Simulation summary

L21 FeCo2Ge, ε_[111] = +1.6%, uniaxial by HISS → density of states within about 0.2 eV of the Fermi level 0.121 states/eV per atom, spin polarisation near the Fermi level 78.81 %, largest spin moment on one atom 3.363 μB, energy relative to the unstrained cell 2.953 meV/atom, uniaxial stress, positive in tension 5.013 GPa
BaFeRhP2 (space group I-4m2), +1% uniaxial strain along [001] by HSE06 hybrid DFT → density of states within about 0.2 eV of the Fermi level 0.253 states/eV per atom, energy relative to the unstrained cell 0.644 meV/atom, uniaxial stress, positive in tension 1.087 GPa